First-principles data

According to PBEsol, Ta5VC6 (C2/m) (compare: elements) has a GGA-PBEsol bandgap E<sub>g</sub> of 0.00 eV.
At the PBEsol level, RbBaMn<sub>4</sub>As<sub>4</sub> (#123) (compare: elements) shows a GGA-PBEsol bandgap E<sub>g</sub> of 0.00 eV.
According to PBEsol, Lu<sub>7</sub>Nb<sub>8</sub>VC<sub>16</sub> (#2) (compare: mixture) has a GGA-PBEsol bandgap E<sub>g</sub> of 0.00 eV.